r²SCAN predicts that orthorhombic sodium cuprate(III) in Pnma (temperature: 300) has a share of the heat-carrying phonons' scattering that is by four-phonon collisions at 300 K by the Boltzmann equation in r2SCAN of 12 % and a free path beyond which half of the heat is carried at 300 K by the Boltzmann equation in r2SCAN of 16.8 nm.
r²SCAN predicts that cubic Mg3ZrN3F in Pm-3m (temperature: 300) has a share of the heat-carrying phonons' scattering that is by four-phonon collisions at 300 K by the Boltzmann equation in r2SCAN of 9 % and a free path beyond which half of the heat is carried at 300 K by the Boltzmann equation in r2SCAN of 67.2 nm.
r²SCAN gives orthorhombic K2PtSe2 in Immm (temperature: 300) a share of the heat-carrying phonons' scattering that is by four-phonon collisions at 300 K by the Boltzmann equation in r2SCAN of 13 % and a free path beyond which half of the heat is carried at 300 K by the Boltzmann equation in r2SCAN of 20.0 nm.
r²SCAN predicts that LaPO4 in I41/amd (temperature: 300) has a share of the heat-carrying phonons' scattering that is by four-phonon collisions at 300 K by the Boltzmann equation in r2SCAN of 7 % and a free path beyond which half of the heat is carried at 300 K by the Boltzmann equation in r2SCAN of 44.6 nm.
r2SCAN+rVV10 predicts that Na2AgSb in Cmcm has a share of the heat-carrying phonons' scattering that is by four-phonon collisions at 300 K by the Boltzmann equation in r2SCAN of 13 % and a lattice thermal conductivity in its best direction at 300 K by the Boltzmann equation in r2SCAN of 1.87 W/(m K).
r²SCAN predicts that rhombohedral CsInMo2O8 in R-3 (temperature: 300) has a share of the heat-carrying phonons' scattering that is by four-phonon collisions at 300 K by the Boltzmann equation in r2SCAN of 29 % and a free path beyond which half of the heat is carried at 300 K by the Boltzmann equation in r2SCAN of 3.9 nm.
r²SCAN gives tetragonal calcium chromate(VI) in I41/amd (temperature: 300) a share of the heat-carrying phonons' scattering that is by four-phonon collisions at 300 K by the Boltzmann equation in r2SCAN of 18 % and a free path beyond which half of the heat is carried at 300 K by the Boltzmann equation in r2SCAN of 16.0 nm.
r2SCAN+rVV10 predicts that rhombohedral K3Cu3P2 in R-3m (temperature: 300) has a share of the heat-carrying phonons' scattering that is by four-phonon collisions at 300 K by the Boltzmann equation in r2SCAN of 24 % and a free path beyond which half of the heat is carried at 300 K by the Boltzmann equation in r2SCAN of 12.0 nm.
r²SCAN predicts that rhombohedral RhIrS3 in R-3 (temperature: 300) has a share of the heat-carrying phonons' scattering that is by four-phonon collisions at 300 K by the Boltzmann equation in r2SCAN of 2 % and a free path beyond which half of the heat is carried at 300 K by the Boltzmann equation in r2SCAN of 148.2 nm.
r2SCAN+rVV10 predicts that trigonal PdZrSe2S2 in P-3m1 (temperature: 300) has a share of the heat-carrying phonons' scattering that is by four-phonon collisions at 300 K by the Boltzmann equation in r2SCAN of 7 % and a free path beyond which half of the heat is carried at 300 K by the Boltzmann equation in r2SCAN of 80.1 nm.
r2SCAN+rVV10 gives cubic Hg3Se2Br2 in I213 (temperature: 300) a share of the heat-carrying phonons' scattering that is by four-phonon collisions at 300 K by the Boltzmann equation in r2SCAN of 27 % and a free path beyond which half of the heat is carried at 300 K by the Boltzmann equation in r2SCAN of 19.6 nm.
r²SCAN gives rhombohedral LaAgO2 in R-3m (temperature: 300) a share of the heat-carrying phonons' scattering that is by four-phonon collisions at 300 K by the Boltzmann equation in r2SCAN of 14 % and a free path beyond which half of the heat is carried at 300 K by the Boltzmann equation in r2SCAN of 36.9 nm.
r²SCAN predicts that tetragonal BePdF4 in I-4 (temperature: 300) has a share of the heat-carrying phonons' scattering that is by four-phonon collisions at 300 K by the Boltzmann equation in r2SCAN of 10 % and a free path beyond which half of the heat is carried at 300 K by the Boltzmann equation in r2SCAN of 27.6 nm.
r2SCAN+rVV10 gives Cs3Rb2ThP3 in C2/m (temperature: 300) a share of the heat-carrying phonons' scattering that is by four-phonon collisions at 300 K by the Boltzmann equation in r2SCAN of 22 % and a free path beyond which half of the heat is carried at 300 K by the Boltzmann equation in r2SCAN of 1.9 nm.
r²SCAN gives monoclinic ZnAu2O4 in P21/c (temperature: 300) a share of the heat-carrying phonons' scattering that is by four-phonon collisions at 300 K by the Boltzmann equation in r2SCAN of 12 % and a free path beyond which half of the heat is carried at 300 K by the Boltzmann equation in r2SCAN of 47.1 nm.
r²SCAN predicts that trigonal LiHgGaF6 in P-31c (temperature: 300) has a share of the heat-carrying phonons' scattering that is by four-phonon collisions at 300 K by the Boltzmann equation in r2SCAN of 11 % and a free path beyond which half of the heat is carried at 300 K by the Boltzmann equation in r2SCAN of 14.8 nm.
r2SCAN+rVV10 predicts that LiSi2P5 in C2/m (temperature: 300) has a share of the heat-carrying phonons' scattering that is by four-phonon collisions at 300 K by the Boltzmann equation in r2SCAN of 10 % and a free path beyond which half of the heat is carried at 300 K by the Boltzmann equation in r2SCAN of 79.6 nm.
r²SCAN predicts that trigonal LiCdScF6 in P-31c (temperature: 300) has a share of the heat-carrying phonons' scattering that is by four-phonon collisions at 300 K by the Boltzmann equation in r2SCAN of 11 % and a free path beyond which half of the heat is carried at 300 K by the Boltzmann equation in r2SCAN of 8.3 nm.
r²SCAN predicts that ullmannite-type IrSbSe in P213 (temperature: 300) has a share of the heat-carrying phonons' scattering that is by four-phonon collisions at 300 K by the Boltzmann equation in r2SCAN of 2 % and a free path beyond which half of the heat is carried at 300 K by the Boltzmann equation in r2SCAN of 136.5 nm.
r2SCAN+rVV10 gives tetragonal lanthanum oxytelluride in I4/mmm (temperature: 300) a share of the heat-carrying phonons' scattering that is by four-phonon collisions at 300 K by the Boltzmann equation in r2SCAN of 12 % and a free path beyond which half of the heat is carried at 300 K by the Boltzmann equation in r2SCAN of 32.2 nm.
r²SCAN gives monoclinic SrMgGe2O6 in C2/c (temperature: 300) a share of the heat-carrying phonons' scattering that is by four-phonon collisions at 300 K by the Boltzmann equation in r2SCAN of 4 % and a free path beyond which half of the heat is carried at 300 K by the Boltzmann equation in r2SCAN of 36.2 nm.
r²SCAN predicts that tetragonal lead tetrafluoroberyllate in I41/a (temperature: 300) has a share of the heat-carrying phonons' scattering that is by four-phonon collisions at 300 K by the Boltzmann equation in r2SCAN of 17 %.
r²SCAN gives delafossite CuRhO2 (temperature: 300) a share of the heat-carrying phonons' scattering that is by four-phonon collisions at 300 K by the Boltzmann equation in r2SCAN of 19 %, a free path beyond which half of the heat is carried at 300 K by the Boltzmann equation in r2SCAN of 114.5 nm and a rise in the lattice thermal conductivity in r2SCAN at 300 K with one isotope of each element of 3.3 %.
r2SCAN+rVV10 predicts that tetragonal SrB2S4 in I422 (temperature: 300) has a share of the heat-carrying phonons' scattering that is by four-phonon collisions at 300 K by the Boltzmann equation in r2SCAN of 7 % and a free path beyond which half of the heat is carried at 300 K by the Boltzmann equation in r2SCAN of 31.6 nm.
r2SCAN+D4 predicts that trigonal NbSeCl in P-3m1 (temperature: 300) has a share of the heat-carrying phonons' scattering that is by four-phonon collisions at 300 K by the Boltzmann equation in r2SCAN of 3 % and a free path beyond which half of the heat is carried at 300 K by the Boltzmann equation in r2SCAN of 71.0 nm.
r²SCAN gives rhombohedral AcRhF6 in R-3 (temperature: 300) a share of the heat-carrying phonons' scattering that is by four-phonon collisions at 300 K by the Boltzmann equation in r2SCAN of 6 % and a free path beyond which half of the heat is carried at 300 K by the Boltzmann equation in r2SCAN of 10.3 nm.
r²SCAN gives Rb2UO4 in I4/mmm (temperature: 300) a share of the heat-carrying phonons' scattering that is by four-phonon collisions at 300 K by the Boltzmann equation in r2SCAN of 15 % and a free path beyond which half of the heat is carried at 300 K by the Boltzmann equation in r2SCAN of 9.6 nm.